DFT results

1. AuSnBi (P3m1), (11-20) surface, 4.2 Å film: DFT (r2SCAN) (remark: doubtful: it includes the strain energy of another functional's geometry) surface energy 0.52 J/m²
2. RbVBr3 (P63/mmc), neutral V vacancy, 30-atom cell: DFT-PBEsol net spin moment of the cell 13 μB, largest spin moment on one atom 2.371 μB
3. Sr-Y-In compound SrY<sub>3</sub>In<sub>2</sub> (Pmc2<sub>1</sub>, No. 26), (110)-oriented surface, thickness t = 14.0 Å: DFT (r2SCAN) work function 3.41 eV
4. Pd4Au3 (Immm), (010) surface, 5.9 Å film: MACE-MPA-0 (machine-learned potential) surface energy 1.35 J/m²
5. LaVN2 (P3121), (10-10) surface, 6.4 Å film: hybrid DFT (HSE06) net magnetic moment 0.42 μB per atom
6. Zr-Pd-Zn compound Zr<sub>3</sub>Pd<sub>2</sub>Zn (P4mm, No. 99), neutral zinc vacancy (V<sub>Zn</sub>), 24-site supercell, all Δμ = 0 relative to the elemental phases: DFT-PBEsol formation energy 1.70 eV
7. Nb<sub>2</sub>AgF<sub>12</sub> (niobium silver fluoride) (P-1, No. 2), 2D slab, 1-layer: HSE06+D3(BJ) density of states within about 0.2 eV of the Fermi level 0.373 states/eV per atom
8. Mn-Pt-Pd compound MnPt<sub>4</sub>Pd<sub>3</sub> (I4/mmm, No. 139): DFT (r2SCAN) density of states within about 0.4 eV of the Fermi level 0.952 states/eV per atom, spin polarisation near the Fermi level 6.15 %, largest spin moment on one atom 4.014 μB
9. HfNb<sub>2</sub>IrO<sub>8</sub> (hafnium niobium iridium oxide) (Cmmm, No. 65): hybrid DFT (HSE06) calculated band gap 0.00 eV
10. Ta2MoS5Se, neutral Ta vacancy in a sheet, 36-atom cell: hybrid DFT (HSE06) spin polarisation near the Fermi level -6.45 %, net spin moment of the cell 3 μB, largest spin moment on one atom 1.118 μB
11. Pd-Ni compound Pd<sub>3</sub>Ni, (0001) thin film, ~9 Å thick, outermost Pd replaced by Pt: DFT-PBEsol work function 5.65 eV
12. Ba<sub>2</sub>SrUO<sub>6</sub> (barium strontium uranium oxide) (R-3, No. 148), neutral strontium-on-barium antisite (Sr<sub>Ba</sub>), supercell size: 30 atoms: DFT (r2SCAN) calculated widest gap near the Fermi level 2.521 eV, calculated gap between filled and empty levels 2.521 eV
13. Ta-W-Mo compound Ta<sub>2</sub>W<sub>4</sub>Mo (R-3m, No. 166), rhenium substitutional on tungsten (Re<sub>W</sub>) (next to 3 Mo, 4 Ta and 7 W), substitution level 1/16: DFT (r2SCAN) density of states within about 0.4 eV of the Fermi level 0.374 states/eV per atom
14. Nb-Mo-Ru compound Nb<sub>3</sub>MoRu<sub>2</sub> (Cmmm, No. 65): hybrid DFT (HSE06) (remark: doubtful: it includes the strain energy of another functional's geometry) formation energy -0.38 eV per atom
15. Nb3 O14 Sb1 Sr4 (Cm, No. 8): DFT-PBEsol formation energy -2.83 eV per atom
16. Cs2PtF6 (Fm-3m): PBE0@PBE calculated smallest direct gap 5.678 eV
17. As2 O6 Ra1 (P-31m, No. 162): rMS-RPBEl (remark: doubtful: it includes the strain energy of another functional's geometry) formation energy -1.58 eV per atom
18. VPt5Ni6 (Immm): DFT-PBEsol formation energy -0.18 eV per atom
19. Ge1 Ni4 Si1 Sr2 (P-3m1, No. 164), neutral silicon-on-nickel antisite (Si<sub>Ni</sub>) (next to 3 Ge and 3 Ni), supercell size: 32 atoms: DFT (r2SCAN) mean outward shift of the defect site's first shell of neighbours -0.013 Å, largest shift of a host atom 0.214 Å
20. La1 N1 Ni1 Si1 (P4/nmm, No. 129): SevenNet-l3i5 (machine-learned potential) (remark: without LO-TO splitting) highest zone-center phonon frequency 634 cm⁻¹
21. HfRuRhIn (F-43m), neutral Hf vacancy, 32-atom cell: DFT (LDA) density of states within about 0.4 eV of the Fermi level 0.449 states/eV per atom
22. Cu1 In1 Se4 Si1 (I-4, No. 82), gallium substitutional on silicon (Ga<sub>Si</sub>), substitution level 1/5: DFT (LDA) (remark: doubtful: it includes the strain energy of another functional's geometry) substitution energy 0.31 eV
23. Ba-Sn-Bi compound Ba<sub>2</sub>SnBi<sub>2</sub> (Immm, No. 71), (001)-oriented surface, thickness t = 5.1 Å: mBEEF work function 1.94 eV
24. NiSn (P63/mmc): DFT (r2SCAN) calculated band gap 0.00 eV